Computed values

Crystal & Case & Method & Remark & Change in ionization potential relative to the bare film (from the bulk VBM, averaged over both surfaces) [eV] \\
\hline
unsupported 6-cation-layer (100) slab cleaved from ferroelectric o-ZrO2 (Pca21) & polarization along c, HCl adsorbed on both sides, 2 per side per 26 Å² surface cell & one-shot HSE06 on r²SCAN+rVV10 orbitals and geometries & not checked against measurements; sensitive to the arrangement of H & 1.05 \\
unsupported 8-cation-layer (110) slab cleaved from ferroelectric o-HfO2 (Pca21) & polarization along c, H2O adsorbed on both sides, 2 per side per 36 Å² surface cell & one-shot HSE06 on r²SCAN+rVV10 orbitals and geometries & not checked against measurements; sensitive to the arrangement of H & 0.53 \\